compound	space group	case	theory	remark	formation energy [eV]
monoclinic ordered InP0.75As0.25	Pm	neutral indium vacancy defect (site 8 of 8), relative to the pure elements, supercell of 32 atoms	SevenNet-l3i5 (machine-learned potential)	-	2.47
hexagonal Y8Ni	P-62m	neutral yttrium interstitial, 27-site supercell, μ_Ni at the Ni-rich limit	DFT (r2SCAN)	-	1.73
orthorhombic ordered In0.875Ga0.125P0.25As0.75	Pmm2	neutral gallium antisite on the arsenic site (site 2 of 4), relative to the pure elements, supercell of 32 atoms	r2SCAN+rVV10	doubtful: it includes the strain energy of another functional's geometry	2.10
orthorhombic Zr2TiN	Immm	neutral interstitial hydrogen atom, relative to the pure elements, supercell of 36 atoms	hybrid DFT (HSE06)	doubtful: it includes the strain energy of another functional's geometry	-0.73
hexagonal CaCo6Sb4	P-6m2	neutral cobalt vacancy defect (10-fold site), relative to the pure elements, supercell of 33 atoms	DFT (r2SCAN)	-	-0.17
rhombohedral ordered Ga0.75Al0.25N	R3m	neutral gallium vacancy defect (site 2 of 3), relative to the pure elements, supercell of 32 atoms	DFT (PBEsol)	-	7.42
tetragonal Sr2Pt4NiSi3	P-4m2	neutral platinum antisite on the silicon site (4-fold site), relative to the pure elements, supercell of 30 atoms	PET-OMat-S (machine-learned potential)	-	0.44
trigonal CdHgZn4S6	P3m1	neutral sulfur vacancy defect (site 1 of 6), relative to the pure elements, supercell of 36 atoms	DFT (PBEsol)	-	0.95
Hf2TiNbN4	I-4m2	neutral Hf vacancy (site 1 of 2), 32-atom cell, from the pure elements	PET-OMat-S (machine-learned potential)	-	2.65
trigonal MgLaNi2Ga2	P-3m1	neutral gallium vacancy defect, relative to the pure elements, supercell of 24 atoms	SevenNet-0 (machine-learned potential)	-	1.85
orthorhombic Ru3Rh2CoAl6	Immm	neutral cobalt antisite on the ruthenium site (site 2 of 2), relative to the pure elements, supercell of 24 atoms	DFT (r2SCAN)	-	0.48
orthorhombic Ta5Cr	Cmmm	neutral tantalum vacancy defect (site 3 of 3), 24-site supercell, μ_Ta at the Ta-rich limit	r2SCAN+rVV10	-	3.05